Computed values

r2SCAN meta-GGA gives HfTiPd2Cu2In2 (space group P-4m2) a position of the reflectivity dip of 440 nm and a dip reflectance of 38 %.
r2SCAN meta-GGA predicts that MnRhGe (space group Ima2) has a position of the reflectivity dip of 540 nm and a dip reflectance of 46 %.
r2SCAN meta-GGA predicts that BaCdGe (space group P63/mmc) has a position of the reflectivity dip of 480 nm and a dip reflectance of 37 %.
r2SCAN meta-GGA gives LaMg4Ag2 (space group Cmmm) a position of the reflectivity dip of 480 nm and a dip reflectance of 59 %.
r2SCAN meta-GGA gives Ti3Pd5 (space group Ibam) a position of the reflectivity dip of 670 nm and a dip reflectance of 51 %.
r2SCAN meta-GGA gives Ba2ZnAl2 (space group Immm) a position of the reflectivity dip of 500 nm and a dip reflectance of 42 %.
r2SCAN+rVV10 gives BaPt2BiSb (space group P21/m) a position of the reflectivity dip of 480 nm and a dip reflectance of 35 %.
r2SCAN meta-GGA predicts that SrZn2 (space group P63/mmc) has a position of the reflectivity dip of 700 nm and a dip reflectance of 61 %.
r2SCAN meta-GGA gives Ca2InN (space group R-3m) a position of the reflectivity dip of 400 nm and a dip reflectance of 30 %.
r2SCAN meta-GGA predicts that CaAuIn5 (space group P4/mmm) has a position of the reflectivity dip of 440 nm and a dip reflectance of 65 %.
r2SCAN meta-GGA predicts that MgAuZn (space group I4mm) has a position of the reflectivity dip of 600 nm and a dip reflectance of 60 %.
r2SCAN meta-GGA predicts that YHfNi2P2 (space group P63/mmc) has a position of the reflectivity dip of 520 nm and a dip reflectance of 31 %.